## amorphous In-Ga-Zn-O (In:Ga:Zn = 1:1:4), In atom (bonded to 6 O; 3.29 Å from the defect) at interstitial H (charge -1; as H on metal; nearest metals In at 1.8 Å, Ga at 2.4 Å, Zn at 2.6 Å, Zn at 2.7 Å and Ga at 3.3 Å)
r2SCAN meta-GGA results
remark: such values missed their lab check, which had only other elements; a learned potential made the glass; usually not the lowest form at this charge
quadrupole coupling C_Q of ¹¹⁵In: 199 MHz
field-gradient asymmetry η: 0.18

## low-density amorphous structure of InGaZnO₄ at 4.75 grams per cubic centimetre, In atom (bonded to 5 O; 3.01 Å from the defect) at interstitial H (charge -1; as a hydroxyl; nearest metals Ga at 2.4 Å, In at 2.5 Å, Zn at 2.7 Å, In at 2.9 Å and In at 3.0 Å)
HSE06 on r2SCAN geometries results
remark: such values missed their lab check, which had only other elements; a learned potential made the glass; metals trap two of the electrons, and in HSE06 such forms are almost never as stable as charge +1
quadrupole coupling C_Q of ¹¹⁵In: 316 MHz

## amorphous-phase In₂O₃, In atom (bonded to 5 O at 2.04 to 2.18 Å), non-defective cell, melt-quench realization 2
r2SCAN with semicore states results
remark: such values missed their lab check, which had only other elements; a learned potential made the glass
quadrupole coupling C_Q of ¹¹⁵In: 302 MHz

## amorphous In-Ga-Zn-O (In:Ga:Zn = 5:1:6), In atom (bonded to 5 O; 3.29 Å from the defect) at interstitial H (charge +1; as a hydroxyl; nearest metals Zn at 2.5 Å, Zn at 2.6 Å, In at 2.7 Å, In at 3.0 Å and Zn at 3.3 Å)
LAK on r2SCAN geometries results
remark: such values missed their lab check, which had only other elements; a learned potential made the glass
quadrupole coupling C_Q of ¹¹⁵In: 201 MHz

## amorphous In-Ga-Zn-O (In:Ga:Zn = 4:1:1), In atom (neighbours O at 2.10, 2.12, 2.13, 2.15, 2.33 and 2.51 Å; nearest metal Ga at 3.09 Å; 3.2 Å from the defect) at interstitial H (charge +1; as a hydroxyl; nearest metals Ga at 2.4 Å, In at 2.6 Å, In at 2.6 Å, In at 2.9 Å and Ga at 3.2 Å)
r2SCAN meta-GGA results
remark: such values missed their lab check, which had only other elements; a learned potential made the glass
quadrupole coupling C_Q of ¹¹⁵In: -142 MHz
field-gradient asymmetry η: 0.87

## amorphous In-Ga-Zn-O (In:Ga:Zn = 1:3:2), In atom (bonded to 5 O; 3.88 Å from the defect) at an O vacancy holding two H (charge +2; as one H on metal and a hydroxyl; the missing O was bonded to 2 In, 1 Ga and 1 Zn; nearest metals Ga at 1.7 Å, In at 2.2 Å, Zn at 2.6 Å, In at 2.7 Å and Ga at 3.7 Å)
LAK on r2SCAN geometries results
remark: such values missed their lab check, which had only other elements; a learned potential made the glass
quadrupole coupling C_Q of ¹¹⁵In: -251 MHz

## amorphous In-Ga-Zn-O (In:Ga:Zn = 1:1:2), In atom (bonded to 6 O at 2.04 to 2.30 Å), non-defective cell, melt-quench realization 2
LAK on r2SCAN geometries results
remark: such values missed their lab check, which had only other elements; a learned potential made the glass
quadrupole coupling C_Q of ¹¹⁵In: -298 MHz

## amorphous In-Ga-Zn-O (In:Ga:Zn = 5:1:3), In atom (bonded to 5 O; to 6 O without the defect; 2.29 Å from the defect) at an O vacancy (charge +2; the missing O was bonded to 3 In and 1 Zn; nearest metals In at 2.3 Å, In at 2.3 Å, Zn at 2.6 Å, In at 2.6 Å and In at 3.7 Å)
r2SCAN meta-GGA results
remark: such values missed their lab check, which had only other elements; a learned potential made the glass
quadrupole coupling C_Q of ¹¹⁵In: -124 MHz
field-gradient asymmetry η: 0.30

## amorphous In-Ga-Zn-O (In:Ga:Zn = 3:1:1), In atom (bonded to 7 O; to 6 O without the defect; 3.44 Å from the defect) at interstitial H (charge -1; as H on metal; nearest metals Ga at 1.6 Å, Ga at 2.1 Å, Ga at 3.1 Å, In at 3.2 Å and In at 3.2 Å)
HSE06 on r2SCAN geometries results
remark: such values missed their lab check, which had only other elements; a learned potential made the glass; usually not the lowest form at this charge
quadrupole coupling C_Q of ¹¹⁵In: 228 MHz

## amorphous In-Ga-Zn oxide (In:Ga:Zn = 2:1:1), In atom (bonded to 4 O and 1 H; to 5 O without the defect; 2.41 Å from the defect) at an O vacancy holding one H (charge +1; as H on metal; the missing O was bonded to 3 In and 1 Zn; nearest metals Zn at 1.9 Å, In at 2.1 Å, In at 2.5 Å, In at 2.6 Å and Zn at 3.5 Å)
r2SCAN meta-GGA results
remark: such values missed their lab check, which had only other elements; a learned potential made the glass
quadrupole coupling C_Q of ¹¹⁵In: 292 MHz
field-gradient asymmetry η: 0.73

## amorphous oxide of In and Zn in the atomic ratio 2:1, In atom (bonded to 6 O at 2.11 to 2.31 Å), non-defective cell, melt-quench realization 1
r2SCAN meta-GGA results
remark: such values missed their lab check, which had only other elements; a learned potential made the glass
quadrupole coupling C_Q of ¹¹⁵In: 234 MHz
field-gradient asymmetry η: 0.61

## amorphous oxide of In and Zn in the atomic ratio 1:1, In atom (bonded to 6 O at 2.08 to 2.27 Å), non-defective cell, melt-quench realization 2
r2SCAN meta-GGA results
remark: such values missed their lab check, which had only other elements; a learned potential made the glass
quadrupole coupling C_Q of ¹¹⁵In: 127 MHz
field-gradient asymmetry η: 0.52